Computed values

At the r2SCAN+rVV10 with HSE06 band edges level, Zn(0001) on TiO2-ended BaTiO3(001) (cubic perovskite structure) shows an electron barrier of 0.0215 eV.
At the r2SCAN+rVV10 level, HfC (100) on a Cd (0001) substrate shows a work of separation of 1.52 J/m², a shortest distance across of 2.23 Å and a contact potential of 0.501 eV.